DFT (r2SCAN) run on Ti4VRu3 in Pmmm, no. 47 finished: magnetic moment = 0.00 μB/atom
r²SCAN+U run on CaLaMn2O6 in Pmn21 finished: magnetic moment = 0.70 μB/atom
DFT (r2SCAN) run on Zr2FeP in P21/m finished: magnetic moment = 0.00 μB/atom
r²SCAN+U+rVV10 run on CsYCuBr6 in P1 finished: magnetic moment = 0.11 μB/atom
r²SCAN+rVV10 run on C34H32Cl4CuN6O2 in P-1, no. 2 finished: magnetic moment = 0.01 μB/atom
DFT (r2SCAN) run on KRa4F10 in I4/m finished: magnetic moment = 0.07 μB/atom
r²SCAN+rVV10 run on RbNiUSe3 in Cmcm finished: magnetic moment = 0.17 μB/atom
r²SCAN+rVV10 run on CaAg2PbCl8 in P2/m finished: magnetic moment = 0.04 μB/atom
DFT (r2SCAN) run on V2WP3 in Pmc21, no. 26 finished: magnetic moment = 0.00 μB/atom
r²SCAN+rVV10 run on PuNBr in P4/nmm finished: magnetic moment = 1.33 μB/atom
DFT (r2SCAN) run on MnNiRhZn in F-43m, no. 216 finished: magnetic moment = 1.12 μB/atom
r²SCAN+U run on SrMnF6 in Fm-3m, no. 225 finished: magnetic moment = 0.00 μB/atom
r²SCAN+U run on KFeCl3 in Pnma, no. 62 finished: magnetic moment = 0.00 μB/atom
r²SCAN+U run on ordered Rb0.5Na0.5CuF3 in Pmmm, no. 47 finished: magnetic moment = 0.00 μB/atom
r²SCAN+rVV10 run on MnScInSe3 in Cmcm, no. 63 finished: magnetic moment = 0.00 μB/atom
DFT (r2SCAN) run on CsSr2OsO5 in Immm, no. 71 finished: magnetic moment = 0.00 μB/atom